DFT results

With r2SCAN meta-GGA, we obtain for Ti2Ta3C5 [C2/m] a lattice constant a of 9.871 Å, a cell length b of 4.424 Å, a c-axis lattice parameter of 6.979 Å, a mass per unit volume of 10.76 g cm⁻³, a mean nearest-neighbour distance of 2.186 Å and a ∠(a, c) of the conventional cell of 135.0 °.
With LAK, we obtain for Ta<sub>6</sub>C<sub>5</sub> [C2/m] (remark: doubtful: it includes the strain energy of another functional's geometry) a formation energy per atom of -0.69 eV/atom.
With SevenNet-l3i5 (machine-learned potential), we obtain for ThPtSn [F-43m] a mean atomic volume of 26.5 Å3/atom.
Calculations on a sheet of NiO (+1% biaxial strain in its plane) with DFT-LDA yield an average DOS within approximately ±0.2 eV of the Fermi level of 0.950 states/eV per atom, a spin polarization near E<sub>F</sub> of -41.94 % and a maximum site-projected spin moment of 0.801 μ_B.
With PBE+U, we obtain for SrFeTaO<sub>5</sub> [C2/c] a maximum site-projected spin moment of 4.220 μ_B.
With DFT (PBEsol), we obtain for an isolated sheet of SnMgO<sub>2</sub> a reciprocal of the direction-averaged inverse hole effective mass of 1.580 m₀.
Calculations on LuCo4B [P6/mmm] with DFT (PBEsol) yield an average DOS within approximately ±0.4 eV of the Fermi level of 1.141 states/eV per atom, a spin polarization near E<sub>F</sub> of -51.41 % and a maximum site-projected spin moment of 1.545 μ_B.
With HSE06+D3(BJ)-ATM, we obtain for Y2Al5GaN8 [P4/mmm] (on the lattice of Y2Sc5GaN8) a computed bandgap energy of 1.85 eV.
With DFT (PBEsol), we obtain for ScSi2NbO8 [I-4m2] (on the lattice of LuSi2NbO8) a mean nearest-neighbour distance of 1.720 Å and an average Sc-site bond length (8 nearest neighbors) of 2.215 Å.
Calculations on Mn<sub>2</sub>AgAl [P4/mmm] (spins alternating (001) planes) with r2SCAN meta-GGA (remark: doubtful: it includes the strain energy of another functional's geometry) yield an energy relative to the FM-initialized state of -29.89 meV per Mn atom.
With rVV10, we obtain for NbMoTe4 [P21/m] a mass per unit volume of 7.136 g cm⁻³, a mean nearest-neighbour distance of 2.810 Å, a lattice constant a of 6.639 Å, a cell length b of 3.585 Å, a c-axis lattice parameter of 13.69 Å and a ∠(a, c) of the conventional cell of 93.16 °.
Calculations on ordered In0.5Ga0.5AlO3 [R3] with HSE06@PBE yield a computed bandgap energy of 4.94 eV.
Calculations on InAl<sub>2</sub>As<sub>3</sub> [P3m1] (-3% biaxial strain in the (0001) plane) with MACE-MPA-0 (machine-learned potential) yield an energy relative to the unstrained structure of 20.90 meV atom⁻¹ and a mean in-plane normal stress in the tension-positive convention of -4.623 GPa.
With DFT (PBEsol), we obtain for MnFeCo<sub>2</sub> [P4mm] (-1% uniaxial strain along [100]) (remark: doubtful) a mean atomic volume of 10.2 Å3/atom.
Calculations on In3GaP4 [P3m1] (+2% uniaxial strain along [1-100]) with r2SCAN meta-GGA yield a lattice constant a of 4.141 Å, a c-axis lattice parameter of 26.87 Å, a mass per unit volume of 4.541 g cm⁻³, a mean nearest-neighbour distance of 2.490 Å, a minimum distance from P to its nearest neighbors of 2.372 Å and a maximum first-shell bond length around phosphorus of 2.568 Å.
Calculations on CoAuBi4 [C2/m] with rev-vdW-DF2 yield a computed bandgap energy of 0.00 eV.
With MACE-MPA-0 (machine-learned potential), we obtain for NbTi<sub>3</sub>O<sub>8</sub> [C222] (-1% biaxial strain in the (001) plane) an energy relative to the unstrained structure of 1.421 meV atom⁻¹ and a mean in-plane normal stress in the tension-positive convention of -1.869 GPa.
With DFT (PBEsol), we obtain for KLaZr<sub>2</sub>O<sub>6</sub> [Pmm2] (at 4 GPa) a computed bandgap energy of 3.18 eV.
With DFT (PBEsol), we obtain for HfZrO<sub>4</sub> [R-3m] a formation energy per atom of -3.57 eV/atom.
Calculations on Al<sub>5</sub>PAs<sub>3</sub>Sb [Imm2] (+2.4% biaxial strain in the (001) plane, other dimensions held) with DFT (PBE) yield a mean nearest-neighbour distance of 2.527 Å, a minimum distance from P to its nearest neighbors of 2.471 Å and a maximum first-shell bond length around phosphorus of 2.475 Å.
Calculations on stannite Cu<sub>2</sub>MnSnS<sub>4</sub> (+1.5% biaxial strain in the (100) plane) with WC yield a computed bandgap energy of 0.00 eV. In experiments on unstrained Cu2MnSnS4 (stannite, I-42m), the band gap is 1.59 eV (direct).
With HSE06@PBE, we obtain for K<sub>2</sub>PtC<sub>2</sub> [P-3m1] (+2% uniaxial strain along [11-20]) a computed bandgap energy of 1.68 eV.
Calculations on CoAg2Cu [Pmm2] (at 9 GPa) with DFT (PBE) yield an average DOS within approximately ±0.2 eV of the Fermi level of 0.880 states/eV per atom, a spin polarization near E<sub>F</sub> of -65.09 % and a maximum site-projected spin moment of 1.556 μ_B.
Calculations on Zr<sub>3</sub>SiO<sub>8</sub> [P2/m] (on the lattice of Ti3SiO8) with mBJ (remark: doubtful: a control may not isolate what it is meant to, or may not be quite as described) yield a computed lowest direct bandgap of 3.968 eV.